{"formula": "tetragonal Sn2Pd5LaCa", "sg": "P4/mmm, #123", "xc": "r2SCAN", "wavelength (dip in reflectance) [nm]": 690, "reflectance (dip in reflectance) [%]": 46}